First-principles data

Task: estimate the LDA result for TaNb₂Mn in Immm, #71.
Answer: density of states within about 0.2 eV of the Fermi level 0.626 states/eV per atom and mean Fermi velocity 5.260 10⁵ m/s